compound & space group & theory & formation energy [eV atom⁻¹] & expt. \\
\hline
BaPbTeSe & P4/mmm & r2SCAN+rVV10 & -1.38 & - \\
Ti2FePd9 & P4/mmm & r²SCAN & -0.50 & - \\
AgZn$_6$Ga$_2$ & Immm & r²SCAN & 0.03 & - \\
ZnIn$_2$Cl$_8$ & C2/m & r2SCAN+rVV10 & -1.42 & - \\
SrLa2Pd & Cmcm & r²SCAN & -0.35 & - \\
RaHf(AsO$_4$)$_2$ & C2/m & r²SCAN & -2.40 & - \\
C$_{24}$H$_{30}$Cl$_2$N$_6$Pd & P-1 & r2SCAN+rVV10 & -0.09 & - \\
Cs3Hg2NiF9 & P-3m1 & r2SCAN+U & -2.35 & - \\
Mg$_3$IrZn$_8$ & R3m & r²SCAN & -0.18 & - \\
Rb3CrF7 & P4/mbm & r2SCAN+U & -2.96 & - \\
Y$_7$Ni$_2$S$_2$ & Imm2 & r²SCAN & -0.92 & - \\
LiAg2(BF4)F2 & P1 & r²SCAN & -2.32 & - \\
Ac$_4$Co$_3$FeO$_{12}$ & P-1 & r2SCAN+U & -2.62 & - \\
ScTaPd$_6$ & P4/mmm & r²SCAN & -0.69 & - \\
KLa(CO$_3$)$_2$ & C2/c & r²SCAN & -2.31 & - \\
Dy$_3$Co$_6$Sn$_5$ & Immm & r²SCAN & -0.34 & - \\
Cs$_2$SeBr$_6$ & Fm-3m & r2SCAN+rVV10 & -1.11 & - \\
NaSc4F12 & I4/mmm & r²SCAN & -4.00 & - \\
ordered V$_3$Ga$_{0.5}$Al$_{0.5}$ & Amm2 & r²SCAN & -0.22 & - \\
Sr$_3$Ag$_2$Sb$_3$ & Cmcm & r2SCAN+rVV10 & -0.85 & - \\
Ta$_3$W$_2$Mo$_3$ & Pmmm & r²SCAN & -0.14 & - \\
C23H12OS2 & C2 & r2SCAN+rVV10 & 0.06 & - \\
RbAgUSe$_3$ & Cmcm & r2SCAN+rVV10 & -1.28 & - \\
K2MgSnPo4 & I-42m & r2SCAN+rVV10 & -0.73 & - \\
CaNi$_5$Cu$_7$ & Imm2 & r²SCAN & -0.02 & - \\
Na$_5$Ti$_2$F$_{13}$ & C2/m & r²SCAN & -3.38 & - \\
VCo$_2$Pt$_6$ & Fmmm & r²SCAN & -0.34 & - \\
TiVMo & Imma & r²SCAN & -0.03 & - \\
K$_4$PdAs$_2$S$_8$ & P-1 & r2SCAN+rVV10 & -0.84 & - \\
As2O5 & P212121 & r²SCAN & -1.21 & formation enthalpy -924.9 kJ/mol \\
Y$_2$Pt$_2$Si & C2/c & r²SCAN & -1.21 & - \\
CsAgNpCl6 & Imma & r2SCAN+U & -1.79 & - \\